First-principles data

Formula, Space group, System, Functional, Remark, Result
a shorted capacitor of wurtzite AlN (0001) between SrO-ended SrIrO3(001) electrodes, -, "8 cation planes thick, cubic perovskite SrIrO3 strained to fit the film, abrupt single-domain model, planes counted from the interface that the polarization points away from", r2SCAN+rVV10, not checked against measurements; an electrode reconstructed, N(EF) in cation plane 1 0.027 per eV per cation; N(EF) in cation plane 2 0.015 per eV per cation; N(EF) in cation plane 3 0.0028 per eV per cation; N(EF) in cation plane 4 0.00038 per eV per cation; N(EF) in cation plane 5 5.5e-05 per eV per cation; N(EF) in cation plane 6 1.1e-05 per eV per cation
amorphous In-Ga mixed oxide with a molar In-to-Ga ratio of 3:1, -, "O atom (bonded to 3 In; 3.60 Å from the defect) at an O vacancy (charge +2; the missing O was bonded to 4 In; nearest metals In at 2.3 Å, In at 2.3 Å, In at 2.5 Å, In at 3.0 Å and In at 3.2 Å)", r²SCAN, such values missed their lab check; a learned potential made the glass; includes a lasting rearrangement of the glass, ¹⁷O quadrupolar coupling constant C_Q 4.66 MHz; quadrupolar asymmetry 0.33
TaP, I41md, "free-standing 2.28 nm thick (001) film, 16 atomic layers, unlike faces with the top one Ta-terminated", RPBE on rescaled r2SCAN geometries, this method missed its lab check on elements' work functions, WF (avg. of top and bottom faces) 4.59 eV
hydrogen-free silicon oxycarbide glass with 9 atomic percent carbon (simulated as Si42C10O64), -, "reaction Si-C + HF → Si-F + H-C of one molecule with one Si-C bond, local geometry of one 2.05 Å bond selected for an energetically low transition state: target Si linked to 2 O and 2 C, outgoing C to 4 Si with back bonds at 100°, 101° and 113° to the reacting bond", r2SCAN on r2SCAN+rVV10 geometries, not checked against measurements; the glass is a bond-switching model, energy of the unreacted molecule adjacent to the bond vs. the isolated molecule and guest-free glass -0.29 eV
short-circuited Pt(111)/wurtzite Al0.67Sc0.33N(0001)/Pt(111) capacitor, -, "8 cation planes thick, ordered alloy with zigzag chains of the rarer cation, fcc Pt strained to fit the film, abrupt single-domain model, with 1/3 N removed for each outermost cation at its top interface, polarized away from the top interface", spin-polarized r2SCAN+rVV10 on geometries relaxed without spin, the same calculation in HSE06 missed its lab check, electron Schottky barrier height with polarization pointing away from the interface 1.63 eV; EC − EF at the interface that the polarisation points towards 2.22 eV; hole barrier height for polarization directed away from the interface 1.73 eV; hole barrier height for polarization directed toward the interface 1.14 eV
amorphous InGaZnO4 cooled from the melt at 3 K/ps, -, "Zn atom (neighbours O at 1.92, 1.99, 2.01 and 2.25 Å; nearest metal Zn at 3.04 Å; 3.04 Å from the defect) at an O vacancy (charge +2; the missing O was bonded to 1 In, 1 Ga and 2 Zn; nearest metals Zn at 1.8 Å, Zn at 1.8 Å, Ga at 2.7 Å, In at 3.0 Å and Zn at 3.0 Å)", LAK on r2SCAN geometries, such values missed their lab check; a learned potential made the glass; includes a lasting rearrangement of the glass, C_Q (e²qQ/h) of ⁶⁷Zn 31.0 MHz; quadrupolar asymmetry 0.72
V_O in a-In-Ga-Zn-O (In:Ga:Zn = 3:2:1), -, independent structural model 5 with 174 atoms, HISS, a learned potential made the glass; not checked against measurements, "Ec − E(+2/0), lowest-energy site for each charge state 0.27 eV"
otherwise H-saturated Si(110) surface, -, "band of the antisymmetric deformation of GeH3 bonded to Si (2 modes per cell) at the reacting site before the step GeH3* → GeH* + H2(g) (at two bonded surface atoms (Si-GeH3 and Si-H)), 1.3 nm² surface cell", PBEsol, not checked against measurements, per-cell infrared absorption intensity for light polarized normal to the surface 1.6 km/mol
B19 MoIr, Pmma, "r2SCAN structure, axes b < a < c", HSE06 + Boltzmann transport with a constant mean free path, not checked against measurements, "three-axis-averaged transverse orbital Δρ/ρ(0) at Bℓ = 100 T nm (ℓ the mean free path) 0.85 %; three-axis-averaged transverse orbital Δρ/ρ(0) at Bℓ = 1000 T nm (ℓ the mean free path) 19 %; orbital Δρ/ρ (B ∥ I, three-axis average, Bℓ = 100 T nm) 0.20 %; orbital Δρ/ρ (B ∥ I, three-axis average, Bℓ = 1000 T nm) 4.4 %"
amorphous Al2O3 with 7.2 OH/nm², -, "reaction C6H5S* + H2 → PhSH + H* at a full inhibitor layer of benzenethiol (bound by PhSH + OH* → C6H5S* + H2O; 2.7 per nm²), in-plane cell area 1.11 nm², pressure of the gas 10 Pa", transition-state theory on ωB97M-V//r2SCAN+rVV10, r2SCAN+rVV10 missed its lab check on layers' densities and losses; one patch of a glass that a learned potential made; the reference surface relaxed to a lower form; the slab has a lower form, kB T² d ln k_des/dT for the gaseous product at 250 °C 1.00 eV; base-10 logarithm of the product desorption rate constant in s⁻¹ at 250 °C 8.3
a-SiBCN containing 8 at.% H (Si28B24N54C8H10 cell), -, "reaction Si-N + H2 → Si-H + H-N of one molecule with one Si-N bond, at one 1.9 Å bond picked for a low product, with the attacked Si bonded to 3 N and 1 C, and the leaving N to 1 B and 2 Si at angles of 103° and 154° to the bond, at the transition state", r2SCAN+rVV10, the glass is a bond-switching model; other bonds change too, QTAIM charge of the attacked Si center 2.70 e; AIM charge on the departing nitrogen atom -2.15 e; Bader charge of the molecule's attacking hydrogen -0.08 e; transferred-H Bader charge 0.02 e
beta-Si3N4, -, "Ir interstitial (Ir_{i}), spin magnetic moments of 0 and 1 μB in charge states +3 and +2, respectively", DD-r2SCAN, -, (+2/+3) level relative to the valence band maximum 0.88 eV; (+2/+3) level's depth below the conduction band minimum 6.07 eV